[r2SCAN+rVV10] Fm-3m Pd(100) on Fm-3m BaS(100) (remark: this method failed a lab check: work of separation): W_sep = 1.51 J m-2
[r2SCAN+rVV10] Mo3B2 (201) on a cubic CdSe (110) substrate (remark: this method failed a lab check: work of separation): W_sep = 1.68 J m-2
[r2SCAN+rVV10] SrNbO3 (100) on a SnO2 (100) substrate (remark: this method failed a lab check: work of separation): W_sep = 3.31 J m-2
[r2SCAN+rVV10] ZnO (11-20) on a Lu2WO6 (100) substrate: W_sep = 1.47 J m-2, closest atomic contact across the interface = 2.03 angstrom, interface dipole = 1.16 eV